First-principles data

HSE (33% exact exchange) defect energies with PBEsol corrections in mass action gives GaSb:Si (N_Si = 10^18.5 cm⁻³, T_growth = 400 °C, anion share = 0.67) a decimal logarithm of the hole number density per cubic centimetre of 18.40 and a log10 of the compensating charge density in e/cm³ of 17.52.

r²SCAN predicts that InSe with 10% GaSe, doped with 10^17.6 cm⁻³ Cd, grown at 650 °C with anion share 0.9 and 10^0 bar of hydrogen has a decimal logarithm of the hole number density per cubic centimetre of 17.43, a log10 of the solubility limit in cm⁻³ of 17.80 and a solute supersaturation Δμ of -0.0468 eV.